DFT results

HSE06-D3//r²SCAN+rVV10 run on TaCl5 adsorbed on β-Si3N4(0001) with 6.0 F and 6.0 NH per nm², coverage 0.67 per nm², intact (remark: not checked against measurements) finished: adsorption energy E_ads (negative = exothermic) = -0.85 eV